Simulation summary

| compound | symmetry | system | method | result |
|---|---|---|---|---|
| PbSnTe2 | No. 38 | ultrathin sheet, 2-layer-thick film | rev-vdW-DF2 | cleavage energy 0.46 J/m2 |
| In3Ga2AlAs6 | No. 5 | Cd-for-In substitution (Cd_{In}) (site 1 of 2), x_Cd = 16.7% | HSE06 hybrid DFT | calculated widest gap near the Fermi level 0.801 eV; calculated gap between filled and empty levels 0.000 eV |
| LaNiGe3 | I4mm | (100) surface, 4.4 Å film | r2SCAN meta-GGA | surface energy 0.92 J/m2 |
| Sc4SbTeS3 | No. 8 | - | HSE06 hybrid DFT | density of states within about 0.4 eV of the Fermi level 0.250 states/eV per atom; energy of mixing from Sc4SbTe4 and Sc4SbS4 in the C2/m structure 12.15 meV/atom |
| Ti5MoC6(010) surface | No. 12 | film 13.7 angstroms in thickness | DFT (PBEsol) | surface energy 3.71 J/m2 |
| SrSn2Se3 | P-3m1 | - | r2SCAN meta-GGA | lattice constant a 4.337 Å; lattice constant c 10.63 Å |
| TaNb3Co8 | No. 156 | - | r2SCAN meta-GGA | lattice constant a 4.788 Å; lattice constant c 7.885 Å |
| Ti3Rh | Cmcm | Zr substituting for Ti (site 1 of 2), 1 in 24 | DFT (PBEsol) | substitution energy 0.53 eV |